With r2SCAN, we obtain for c-BN(110) covered by Y5Ge3 an areal energy density of the interface of 2.41 J/m^2.
Calculations on P-4m2 HgCdTe2(100) [zincblende (110)] on Fd-3m MgAl2O4(110) with r2SCAN+rVV10 with HSE06 band edges yield a VBM of HgCdTe2 relative to MgAl2O4 of 3.03 eV and a CBM of HgCdTe2 relative to MgAl2O4 of -3.80 eV.
With r2SCAN+rVV10, we obtain for FeB-type ZrGe(001)/orthorhombic YF3(101) (remark: this method failed a lab check: work of separation) an ideal work of separation of 0.79 J/m^2.
With r2SCAN+rVV10 with HSE06 band edges, we obtain for pyrite-type RuSe2(100) deposited on tetragonal CdSiAs2(101) a VBM of RuSe2 relative to CdSiAs2 of -0.56 eV and a CBM of RuSe2 relative to CdSiAs2 of -0.79 eV.
Calculations on rhombohedral LiTaO3(11-20) deposited on cubic La2Hf2O7(110) with r2SCAN+rVV10 with HSE06 band edges yield a VBM of LiTaO3 relative to La2Hf2O7 of -0.60 eV and a CBM of LiTaO3 relative to La2Hf2O7 of -1.26 eV.
Calculations on PtSSe on MoS2 with r2SCAN+rVV10 with HSE06 band edges yield a CBM of PtSSe relative to MoS2 of 0.247 eV.
With r2SCAN with hybrid band edges, we obtain for an amorphous Si0.9B0.1O1.95 gate dielectric on InAs (remark: a learned potential made the glass; this method failed its lab check) a conduction band offset (Si0.9B0.1O1.95 relative to InAs) of 5.255 eV and a valence band offset (hole barrier) of 4.529 eV.
Calculations on TiSi2(010) [Cmcm]/rocksaline MgMoN2(0001) with r2SCAN+rVV10 yield a shortest nearest-neighbour distance across the interface of 2.72 Å and an interface dipole of 1.79 eV.
With r2SCAN+rVV10, we obtain for monoclinic Sr2Ru3O10(100)/orthorhombic ZrPtGe(001) an ideal work of separation of 3.18 J/m^2, a shortest nearest-neighbour distance across the interface of 1.98 Å and a work function difference (Sr2Ru3O10 minus ZrPtGe) of 0.17 eV.
Calculations on cubic BaNbO3(100)/tetragonal Si3Ge(210) [diamond structure (310)] with r2SCAN+rVV10 (remark: this method failed a lab check: work of separation) yield an ideal work of separation of 1.47 J/m^2.
With r2SCAN+rVV10 with HSE06 band edges, we obtain for Fm-3m ZrN(100) on P-3m1 SnSe2(0001) (remark: this method failed a lab check: a barrier's change between two metals on one substrate) an n-type Schottky barrier height of 0.13 eV and a p-type Schottky barrier height of 1.14 eV.
Calculations on Pm-3m TiRu(111) on P63/mmc Zr2InN(0001) with r2SCAN+rVV10 yield an ideal work of separation of 4.49 J/m^2, a shortest nearest-neighbour distance across the interface of 2.42 Å and a work function difference (TiRu minus Zr2InN) of -0.34 eV.